Computed values

| formula | symmetry | functional | remark | mixing energy relative to BaMnO3 and SrMnO3 in the P63/mmc structure [meV/atom] |
|---|---|---|---|---|
| ordered Ba0.5Sr0.5MnO3 | P-6m2 | MACE-MPA-0 (machine-learned potential) | not the ground state; doubtful: the cell and its end members may not have kept one structure | 12.72 |